DFT results

| Formula | Space group | System | Functional | Remark | Result |
|---|---|---|---|---|---|
| CuPSe | Pmn2_1 | - | DFT-PBEsol | - | longitudinal speed of sound in a polycrystal 4.650 km/s; transverse speed of sound in a polycrystal 2.051 km/s; elastic Debye temperature 268.1 K |
| Ca4PCl5 | C2/m | -2% [100] uniaxial strain | DFT-r2SCAN | without LO-TO splitting | highest zone-center phonon frequency 311 cm-1 |
| NaLa2RbTe4 | P2/m | - | DFT-HSE06 | - | density 4.822 g/cm³; mean distance to the nearest neighbour 3.301 Å; lattice constant a 8.126 Å; lattice constant b 4.693 Å; lattice constant c 8.546 Å; β of the conventional cell 108.6 ° |
| CaF2-type nickel disilicide | - | -2.25% (110) biaxial strain | vdW-DF3-opt2 | - | density of states within about 0.2 eV of the Fermi level 0.294 states/eV per atom; mean Fermi velocity 6.546 10⁵ m/s; energy relative to the unstrained cell 9.989 meV/atom; mean in-plane stress, positive in tension -5.419 GPa |
| Ru3Si | Fm-3m | keeping the Fe3Si lattice | DFT-PBEsol | - | lowest optical phonon at the zone centre (negative if imaginary) 177.1 cm⁻¹ |
| CaYGe2 | Amm2 | - | PET-OMAD-S (machine-learned potential) | - | lowest optical phonon at the zone centre (negative if imaginary) 96.91 cm⁻¹ |
| H4NiO2Br2 | C2/m | - | DFT-HSE06 | - | largest spin moment on one atom 1.682 μB |
| BeAg2GeTe3Se | P1 | +1.5% (001) biaxial strain | DFT-r2SCAN | - | calculated smallest direct gap 0.776 eV |
| Cu2CdHfSe2Te2 | Fmm2 | -0.5% (001) biaxial strain | DFT-PBEsol | doubtful | mean electronic relative permittivity 10.89; long-wavelength refractive index (mean over directions) 3.300 |
| CaMgLuWO6 | Cm | keeping the CaMgScWO6 lattice | DFT-HSE06 | - | density of states within about 0.2 eV of the Fermi level 0.224 states/eV per atom |
| ordered Ti0.75Zr0.25 | P-6m2 | keeping the Sc3Zr lattice | PBEsol+DMFT | - | largest lasting moment of a d shell in the paramagnet 0.258 μB; largest instantaneous moment of a d shell 1.722 μB; mass enhancement of the quasiparticles 1.244 |
| InGaAl4N3P3 | Cm | +3% [100] uniaxial strain | SevenNet-l3i5 (machine-learned potential) | without LO-TO splitting | highest zone-center phonon frequency 624 cm-1 |
| SrCaSb2O4Cl2 | Amm2 | - | HISS+SOC | - | mean electron effective mass 0.71 m_e |
| Sr2CoAuP | P4/mmm | - | DFT-PBEsol | - | volume 26.4 Å³/atom |
| LiAuH2 | R-3m | -1% uniaxial strain along [11-20] | PBEsol+D3 | - | calculated band gap 0.00 eV |
| Cu2Au2Ag | C2/c | -0.75% (001) biaxial strain | DFT-HSE06 | - | density of states within about 0.2 eV of the Fermi level 0.216 states/eV per atom; energy relative to the unstrained cell 0.996 meV/atom; mean in-plane stress, positive in tension -1.535 GPa |